Q: What does PET-OMat-S (machine-learned potential) give for PrInSe2 (Amm2)?
A: The lowest zone-centre optic mode frequency (negative when imaginary) is 23.15 cm^-1.

Q: What does r2SCAN meta-GGA give for MnRh2Al3 (P4/mmm) (+3% biaxial strain in the (110) plane)?
A: The lowest zone-centre optic mode frequency (negative when imaginary) is 99.30 cm^-1.

Task: estimate the r²SCAN+D3(BJ) result for Pt1 S4 Se2 Sn2 (C2/m) (+1% biaxial (100) strain at constant perpendicular cell length).
Answer: lowest zone-centre optic mode frequency (negative when imaginary) 57.31 cm^-1

Q: What does r2SCAN meta-GGA give for Ba2Mg3Ge (R-3m)?
A: The lowest zone-centre optic mode frequency (negative when imaginary) is 55.11 cm^-1.

Q: What does r2SCAN meta-GGA give for Sc3AlN4 (I4/mmm)?
A: The lowest zone-centre optic mode frequency (negative when imaginary) is -92.83 cm^-1.

Task: estimate the DFT (PBEsol) result for ordered RuNiGe0.5Si0.5 (P4mm).
Answer: lowest zone-centre optic mode frequency (negative when imaginary) 112.0 cm^-1

Q: What does DFT (PBEsol) give for Ag2 As1 Bi1 O6 (C2) (+2.4% uniaxial deformation along [100])?
A: The lowest zone-centre optic mode frequency (negative when imaginary) is 67.20 cm^-1.

Task: estimate the r2SCAN meta-GGA result for stannite-type Cu2HgGeS4 (-0.75% uniaxial deformation along [110]).
Answer: lowest zone-centre optic mode frequency (negative when imaginary) 43.93 cm^-1